Computed values

N2TaTi in P63/mmc by r²SCAN, for the best-conducting or the mean polarisation (remark: above a zero of ε1 at 3.50 eV that is too damped to count) -> lowest plasmon energy ħω_p (highest-conductivity or averaged polarization) 9.89 eV
Ag3Ba in Pmma by r²SCAN, for the best-conducting or the mean polarisation (remark: above a zero of ε1 at 3.71 eV that is too damped to count) -> lowest plasmon energy ħω_p (highest-conductivity or averaged polarization) 7.74 eV